{"compound": "triclinic In2Na2AsP", "space_group": "No. 2", "method": "PBEsol", "me* [m_e]": 0.11}
{"compound": "cubic Tl2PdCl6", "space_group": "No. 225", "method": "PBEsol", "me* [m_e]": 0.54}
{"compound": "monoclinic Hg2CdZnS3Se", "space_group": "No. 6", "method": "r2SCAN", "me* [m_e]": 0.07}
{"compound": "rhombohedral ZnRb4P2", "space_group": "No. 166", "method": "PBEsol", "me* [m_e]": 0.26}
{"compound": "monoclinic BiSbSeTe2", "space_group": "No. 8", "system": "2D form, 1 layer", "method": "r2SCAN+D3(BJ)", "me* [m_e]": 0.11}
{"compound": "TlAgMnSnBr6", "space_group": "R3", "method": "PBEsol", "remark": "doubtful", "me* [m_e]": 1.71}
{"compound": "Zr2Pt2AlBi", "space_group": "I-42d", "method": "HSE06", "me* [m_e]": 0.66}
{"compound": "triclinic Al2Cu2Se2TeS", "space_group": "No. 1", "method": "PBEsol", "me* [m_e]": 0.15}